Simulation summary

r²SCAN+rVV10 predicts that RaBaCuScO3Te (P4/nmm) has an average volume per atom of 19.5 A^3/atom.